CdK4P2 in R-3m was studied in DFT-r2SCAN, where its shear modulus equals 9 GPa and its Young's modulus equals 22 GPa. CuSbSe(301) in Pnma was studied in r2SCAN+rVV10, where its surface energy equals 0.47 J/m². CRe2SiY in Cmcm was studied in r2SCAN+rVV10, where its density equals 10.81 g/cm³, its energy above competing phases equals -18 meV/atom, its cohesive energy equals 7.11 eV/atom and its states at Fermi level equals 0.42 per eV per atom. Within DFT-r2SCAN, InS8Zr4 in R-3m is found to have a volume of 26.7 Å³ per atom. Within DFT-r2SCAN, MnVO4 in C2/c is found to have a formation energy of -2.34 eV per atom. Within r2SCAN+rVV10, GeSr2Zn3 in Pmm2 is found to have a formation energy of -0.41 eV per atom. Within a learned potential, on slabs that it relaxed and DFT didn't, As2Rb2Si in Ibam is found to have a mean surface energy of the equilibrium shape, from slabs that a learned potential relaxed and DFT didn't of 0.31 J/m², a share of the equilibrium shape on its main form of face, from slabs that a learned potential relaxed and DFT didn't of 39 %, a flatness of the equilibrium shape, from slabs that a learned potential relaxed and DFT didn't of 1.1, an elongation of the equilibrium shape, from slabs that a learned potential relaxed and DFT didn't of 1.839 and a sphericity of the equilibrium shape, from slabs that a learned potential relaxed and DFT didn't of 0.87. Within DFT-r2SCAN, Al4C4Si in P63mc is found to have a density-of-states mass of the electrons of 0.77 mₑ, a density-of-states mass of the holes of 5.23 mₑ, an electrons' least distance to the next band, among the states near their edge of 0.10 eV, an electron mass in the lightest direction of 0.30 mₑ, an electron mass in the heaviest direction of 0.50 mₑ and a distance from the electrons' edge to the other spin's of 0.00 eV. As3LaNi4O12 in P1 was studied in DFT-r2SCAN, where its volume equals 12.2 Å³ per atom. Al2CoMn(102) in P4/mmm (slab: large) was studied in learned potential, on a structure that it relaxed and DFT didn't, where its adsorption energy of C by a learned potential, on a structure that it relaxed and DFT didn't equals 2.319 eV, its adsorption energy of CH3 by a learned potential, on a structure that it relaxed and DFT didn't equals 0.41 eV and its adsorption energy of C less that of CH3 by a learned potential, on a structure that it relaxed and DFT didn't equals 1.91 eV. CoSc8Zn2 in C2/m was studied in DFT-r2SCAN, where its volume equals 20.7 Å³ per atom. Within DFT-r2SCAN, Cu2MgP2S6 in R3 is found to have a volume of 20.2 Å³ per atom. C6FeMn2N6 in P-31m was studied in DFT-r2SCAN, where its volume equals 13.3 Å³ per atom. O24RhSr8Zr7 in P-1 was studied in r2SCAN0 (remark: the magnetic order is undecided), where its largest atomic moment equals 0.61 μB and its magnetisation equals 0.02 T. Nd4O14SnTi3 in R-3m was studied in an optimally tuned hybrid (PBE-based) (remark: 4f levels left out), where its calculated excess of the least direct gap over the band gap, by the optimally tuned hybrid equals 0.00 eV, its tuned share of exact exchange at short range equals 21.8 % and its spread of the Wannier function that it's tuned on equals 1.32 Å². Within r2SCANh, SbScTe3 in R3m is found to have a formation energy of -0.79 eV per atom. Within DFT-r2SCAN, a neutral vacant Mg site (Va_Mg) in Au3KMg2 in Cmcm (Mg-rich) is found to have a formation energy of 1.73 eV. Within G0W0@r2SCAN, O6SnTi2 in P42/mnm is found to have a calculated excess of the least direct gap over the band gap by G0W0, before the exciton of 0.00 eV. Within DFT-r2SCAN, Ta4Al2C in Fd-3m is found to have a volume of 15.1 Å³ per atom. Ca3Ir2Mn2O12 in P1 was studied in DFT-r2SCAN, where its formation energy equals -1.96 eV per atom. Within DFT-r2SCAN, Ga3Nb5(321) in I4/mcm is found to have a surface energy of 2.34 J/m². B3Ca4O10Y in Cm was studied in DFT-HSE06, where its calculated band gap equals 6.20 eV. Within DD-r2SCANH with spin-orbit coupling, Ge2K2O6Zn in C2221 is found to have a calculated band gap of 6.91 eV. rock salt NSc (no spin) was studied in DFT-r2SCAN, where its density equals 4.30 g/cm³ and its cohesive energy equals 6.59 eV/atom. In experiments on NSc (cubic, Fm-3m), the density is 4.21 g/cm³ (theoretical density). In experiments on NSc (rock-salt, Fm-3m), the cohesive energy is 6.7 eV per atom. Within DFT-HSE06, Cl6Pb4Te in Imm2 is found to have a calculated least direct gap of 2.75 eV. Within DFT-r2SCAN, AsErSeZn in P4/nmm is found to have a volume of 23.8 Å³ per atom. CaGa2Pd3 in P6/mmm was studied in DFT-r2SCAN, where its shear modulus equals 58 GPa and its Young's modulus equals 148 GPa. Within r2SCANh, Al15O32VZn8 in R-3m is found to have a density of 4.69 g/cm³ and an energy above competing phases of 4 meV/atom. Ag2HgSiTe3Se in P1 was studied in DFT-HSE06, where its calculated least direct gap equals 1.20 eV. Within DFT-r2SCAN, FeIr3(221) in Pm-3m is found to have a work function of 4.99 eV. Within r2SCANh, Ba8Bi7Ca8La8NbO48 in C2/m is found to have a volume of 15.2 Å³ per atom. Interstitial Cu in ScWN3 in R3c was studied in DFT-r2SCAN, where its volume that one added Cu atom takes up equals 13.8 Å³ and its change of the cell's net moment with one Cu atom added equals 0.00 μB.